Computed values

crystal & symmetry & case & method & remark & result \\
\hline
rhombohedral Sb & #166 & +1.12% shear deformation between [1-100] and [0001] & DFT-r2SCAN & - & density of states within about 0.2 eV of the Fermi energy 0.052 states/eV per atom; energy relative to the unstrained structure 0.368 meV atom⁻¹; shear stress 0.310 GPa \\
Hf2WRu & #123 & - & OFR2 & - & density of states within about 0.2 eV of the Fermi energy 0.768 states/eV per atom; mean carrier speed at the Fermi energy 5.403 10⁵ m/s \\
LuMoO4Br & #2 & - & DFT-r2SCAN & without LO-TO splitting & maximum zone-center phonon frequency (no LO-TO splitting) 959 cm⁻¹ \\
PbGaAlSe4 & #125 & - & DFT-HSE06 & - & lattice parameter a 7.724 Å; unit-cell edge length c 6.238 Å; mass per unit volume 5.530 g/cm³; avg. NN distance rNN 2.522 Å; mean bond length at the Pb site for 8-fold coordination 3.252 Å \\
TiCoAg & #107 & - & SCAN+rVV10 & - & density of states within about 0.2 eV of the Fermi energy 0.516 states/eV per atom; mean carrier speed at the Fermi energy 2.533 10⁵ m/s \\
SbSO & #139 & +1% [110] uniaxial strain & PET-MAD-S 1.6 (machine-learned potential) & - & softest optical mode frequency at q = 0 (negative if unstable) -80.17 cm⁻¹ \\
V3Ag4 & #191 & - & DFT-r2SCAN & - & enthalpy of formation 0.32 eV/atom \\
Ca2MgAl2Se6 & #1 & - & DFT-r2SCAN & - & enthalpy of formation -1.43 eV/atom \\